Computed values

* Ba$_{2}$CaC$_{6}$O$_{6}$N$_{6}$ [R-3, #148], paired Ba-on-Ca and Ca-on-Ba antisites, charge: 0: r2SCAN site-exchange energy for two neighboring atoms 1.36 eV
* Ca$_{2}$BN$_{2}$H (001) surface [Pnma, #62], outermost layer Ca, subsurface N, from the bulk band edges: r2SCAN valence band maximum below the vacuum level 5.10 eV
* MgCr$_{3}$(SO$_{4}$)$_{6}$ (0001) surface [R3, #146], outermost layer Cr, subsurface MgO$_{3}$: r2SCAN WF 4.68 eV
* γ-indium monoselenide, F substituting for Se, site at 0 0 0.28, multiplicity 3, Wyckoff letter a: r2SCAN+rVV10 with HSE06 band edges (remark: further charges may be stable) zero-phonon line (ZPL) for hole capture at q = -1 0.78 eV, Franck–Condon relaxation energy on hole trapping by the -1 charge state 0.29 eV, average phonon energy for hole capture in charge state -1 15 meV, classical NMP hole-capture barrier (initial charge state -1) 0.20 eV, PL peak position for radiative hole capture by the -1 charge state 0.49 eV, emission linewidth at 300 K for hole capture by the -1 charge state 0.29 eV
* Pb$_{2}$(BO$_{3}$)Br [P321, #150], O self-interstitial: r2SCAN with HSE06 band edges (remark: further charges may be stable) number of unpaired electrons per defect of charge 0 0.00, number of unpaired electrons per defect of charge -1 1, number of unpaired electrons per defect of charge -2 0.00
* bixbyite yttrium oxide, defect pair of F substituting for O and an Y vacancy: r2SCAN (remark: the host may rearrange around F_O–v_Y(+1)) E$_{bind}$ (positive means attraction) for F$_{\mathrm{O}}^{•}$ + V$_{\mathrm{Y}}^{×}$ → (F$_{\mathrm{O}}$-V$_{\mathrm{Y}}$)$^{•}$ 0.90 eV
* BaAg2S2 [P-3m1], interstitial Ag, in the growth that favours it most: r2SCAN with HSE06 band edges defect formation enthalpy with the Fermi energy at midgap 0.55 eV
* BaNiIn [P2$_{1}$/m, #11]: r2SCAN+rVV10 bulk interlayer spacing 7.87 angstrom, shortest interlayer contact distance d$_{min}$ 4.36 angstrom
* Co$_{3}$Sb$_{4}$O$_{6}$F$_{6}$ (10-11) surface [R3, #146], outermost layer F (out of OF), subsurface F, from the bulk band edges: HSE06 valence band maximum below the vacuum level 7.15 eV
* K3VO3S [P21/m], Mo on V's site: r2SCAN with HSE06 band edges (remark: further charges may be stable) (0/+) CTL above the VBM 2.94 eV, (0/+) CTL below the CBM 1.40 eV
* Sr$_{3}$Al$_{2}$Bi$_{4}$ (10-1) surface [C2/c, #15], outermost layer AlBi, subsurface Sr, from the bulk band edges: HSE06 valence band maximum below the vacuum level 3.68 eV
* Ta10W [C2/m], (51-1) surface, ending in Ta10W over Ta10W: r2SCAN tensile surface stress τ averaged over in-plane directions 2.8 N/m
* Ba4PtTi2O10 [Cmce], Ti vacancy: r2SCAN with HSE06 band edges (remark: further charges may be stable) photoluminescence linewidth at 300 K for recombination of a conduction-band electron with the defect in charge state -3 0.54 eV
* niobium tetrabromide (001) surface [C2/m, #12], outermost layer 2 Br, subsurface Br, from the bulk band edges: HSE06 valence band maximum below the vacuum level 6.91 eV
* yttrium orthovanadate (010) surface [Cmcm, #63], outermost layer a half layer of Y, subsurface 2 O: r2SCAN γ$_{surf}$ 0.87 J/m^2
* BaLa2ZnO5 [I4/mcm], (112) surface, ending in half a plane of Zn2O2 over O, from the bulk band edges: HSE06 electron affinity 0.85 eV